Computed values

Q: What does r2SCAN+rVV10 give for FeCoNi<sub>3</sub>Pt<sub>3</sub> (C2/m) (remark: doubtful: the cell and its end members may not have kept one structure)?
A: The energy of mixing from FeCoPt6 and FeCoNi6 in the Fm-3m structure is -36.98 meV/atom.

Q: What does DFT-PBEsol give for FeCoNi<sub>5</sub>Pt (Immm)?
A: The energy of mixing from FeCoPt6 and FeCoNi6 in the Fm-3m structure is -6.214 meV/atom, the Poisson's ratio (Hill average) is 0.292, the longitudinal speed of sound in a polycrystal is 5.878 km/s, the transverse speed of sound in a polycrystal is 3.185 km/s and the elastic Debye temperature is 472.6 K.